DFT results

Calculations on the etch step *ReCl + *Cl → ReCl2(g) (the Re is an adatom, and takes Cl from the terrace) on Re(0001) with its terrace covered by 3.8 Cl per nm² (lateral cell area of 1.05 nm²) with r2SCAN+rVV10 (remark: not checked against measurements; the open-shell product is less sure) yield a reaction energy to the separated products of 5.89 eV, a desorption energy of the gaseous reaction product of 5.83 eV and a negative of the adsorption energy of the gaseous product in its most stable adsorbed form found of 5.91 eV. With r2SCAN+rVV10//rev-vdW-DF2, we obtain for CH₂CHCHCH₂ overlayer on Ir(211) (simulation cell of 1.09 nm² in the surface plane) an adsorption energy per adsorbate averaged over the adlayer, 0.9 per square nanometre, negative if bound of -3.80 eV, an adsorption energy per adsorbate averaged over the adlayer, 1.8 per square nanometre, negative if bound of -3.75 eV, an adsorption energy per adsorbate averaged over the adlayer, 2.7 per square nanometre, negative if bound of -3.32 eV and an adsorption energy per adsorbate averaged over the adlayer, 3.7 per square nanometre, negative if bound of -2.83 eV. With ωB97M-V//PBE0-D3(BJ), we obtain for the gas-phase reaction InFCl2 → InFCl + Cl (remark: not checked against measurements) a reaction enthalpy for bond cleavage at 298 K of 358.9 kJ mol⁻¹, a ΔGr at 298 K and 1 bar of 318 kJ mol⁻¹, a ΔGr at 500 K and 1 bar of 290 kJ mol⁻¹ and a ΔGr at 700 K and 1 bar of 262 kJ mol⁻¹. Calculations on the gas-phase formation of In(SiH₃)F₂ and SiH₃F from InF₃ and Si₂H₆ by silylation with r2SCAN-D4//ωB97X-D3(BJ) (remark: not checked against measurements) yield a molar reaction enthalpy ΔrH at T = 298 K of -143.8 kJ mol⁻¹. Calculations on tetragonal (P42/nmc) Hf0.5Zr0.5O2 with Ga on 6.25% of the cation sites, Sc on 6.25% of the cation sites and compensating vacancies on 3.12% of the O sites (stress-free, one quasi-random Hf14Zr14Ga2Sc2O62 cell) with DFT (PBEsol) (remark: not checked against measurements) yield a mean high-frequency relative permittivity of 5.28. With r2SCAN on r2SCAN+rVV10 geometries, we obtain for a Cl atom (in ClMoO2; bonded to Mo) of the adsorbed product of the step O-H* + MoO2Cl2 → O-MoO2Cl* + HCl on hydroxylated rutile SnO2(110), with 4.7 terminal OH and 4.7 bridging OH per nm² (at a coverage of 0.78/nm²) (remark: the product may have lower forms) a Bader charge on Cl in the ground state of -0.53 e, an atoms-in-molecules (AIM) charge on Cl with the core vacancy present and its charge counted of 0.12 e and an increase in the adsorbate's Bader electron population with the core hole (an overestimate of the charge transfer) of 0.22. Calculations on the gas-phase ion-pair formation e⁻ + SiMe → Si⁺ + CH3⁻ + e⁻ with r2SCAN-D4//ωB97X-D3(BJ) (remark: not checked against measurements) yield a 0 K thermochemical threshold energy of 11.25 eV. Calculations on a surface N atom (bonded to H and 3 Al; level with the adsorbate-free surface's top heavy atom) beside reacted HBr (split into Br (on Al) and H (on N)) on bare AlN(10-10) (coverage 1.08 per nm²) with r2SCAN ΔSCF on r2SCAN+rVV10 geometries (remark: its lab check passed, but had no case like this; other products may be lower) yield a N 1s core-electron binding energy (CEBE) from the adsorbate-free substrate's vacuum level on a scale anchored to one measured line of 402.22 eV, an EB(N 1s) − EB(substrate N 1s) of 1.12 eV, an initial-state component of the N 1s binding energy shift with respect to the substrate line of 0.40 eV and a core-hole screening contribution to the N 1s BE shift relative to the substrate signal of 0.72 eV. Calculations on SiHBr₂* → SiBr₂* + H* on Mo(111) with harmonic transition-state theory on optB88-vdW//rev-vdW-DF2 (remark: the same calculation in rev-vdW-DF2 missed its lab check on barriers; the path may rise further; only an estimate, as no saddle converged; further bonds break past the saddle) yield a log10 of the forward rate constant in s⁻¹ at 200 °C of 11.4, a log10 of the forward rate constant in s⁻¹ at 300 °C of 11.7, a log10 of the forward rate constant in s⁻¹ at 400 °C of 12.0 and a base-10 logarithm of the per-site reverse rate constant in s⁻¹ at 300 °C and unit coverages of 7.8. With HSE06 + one-dimensional multiphonon theory, we obtain for P incorporated on the O sublattice (P_O) in corundum (alumina) (net magnetization 0 μB (q = +3), 1 μB (q = +2), metastable geometry for q = +2) (remark: it has rearranged away from the named sites; one charge is never the lowest (negative U); other routes probably dominate; depends on where the coupling is taken; such values missed their lab check badly, and real capture can be far faster) an electron trapping cross-section at 300 K, direct multiphonon mechanism, trap charge +3 before capture of 2.3e-18 cm², an electron trapping cross-section at 150 K, direct multiphonon mechanism, trap charge +3 before capture of 3.2e-18 cm², an electron trapping cross-section at 450 K, direct multiphonon mechanism, trap charge +3 before capture of 3.1e-18 cm², an electron capture coefficient Cn at 300 K by direct multiphonon capture, initial charge state +3 of 4.4e-11 cm³/s and a thermal activation energy of σn near 300 K, electron capture at q = +3 of 0.00 eV. With r2SCAN meta-GGA, we obtain for the asymmetric 21.8° grain boundary (1 -5 3)/(1 -17 5) (Σ21) in fluorite NiSi2 a V_exc per unit area of 0.26 Å, a closest Si-Si approach of 2.23 Å, a d_min(Si-Ni) of 2.20 Å and a closest Ni-Ni approach of 2.44 Å. With HSE06 hybrid DFT, we obtain for F on C's site next to P on Si's site in 4H-SiC [P63mc] (in its lowest form at each charge) (remark: not checked against measurements) a relaxation volume in charge state 0 of 5.5 Å3, a dE_f/dε for biaxial strain in the (001) plane, tension positive, q = 0 of 52 meV/%, a strain derivative of the defect formation energy for uniaxial stress along [100] (tensile strain positive), charge state 0, minimum over defect orientations of -63 meV/% and a strain derivative of the defect formation energy for uniaxial stress along [100] (tensile strain positive), charge state 0, maximum over defect orientations of 171 meV/%. With DFT (PBEsol), we obtain for hexagonal HfRuGe [P6̄2m] (geometry optimized at the r²SCAN level) a product of bulk resistivity and electron mean free path for current along a, with constant mean free path of 50.5 ×10⁻¹⁶ Ω m², a c-axis ρ₀λ figure of merit in the constant-mean-free-path approximation of 7.15 ×10⁻¹⁶ Ω m² and a ρ×λ figure of merit (constant mean free path, from the isotropic average of the conductivity tensor) of 16.7 ×10⁻¹⁶ Ω m². With optB86b-vdW, we obtain for a 3-layer stack of GaS in AbbA CaaC AbbA stacking (sites lettered from the bottom, anions in capitals) (remark: not checked against measurements) a valence-band maximum (VBM) vs. vacuum above the slab of -5.975 eV and a CBM energy referenced to the top-surface vacuum level of -4.079 eV. Calculations on heavily indium-doped SiGe (F-43m, 1.5×10²¹ dopant atoms/cm³ on 6.25% of the silicon sites) (ordered alloy, periodically repeated neutral dopants, lattice constants fixed at the undoped r2SCAN values, no SOC) with TASK on r2SCAN geometries (remark: the same calculation in HSE06 missed its lab check) yield a m_opt (pristine host, rigid-band model, equal hole density) of 0.321 m0 and a bare plasma frequency ωp of the pristine host under rigid-band p-type doping to the same carrier density of 2.51 eV. With r2SCAN+rVV10, we obtain for tetragonal P42/nmc ZrO₂ with La and Nb substituting 3.12% and 3.12% of the cations, respectively (zero pressure, one Zr₃₀LaNbO₆₄ SQS) a crystal volume per cation-sublattice site of 33.94 Å3.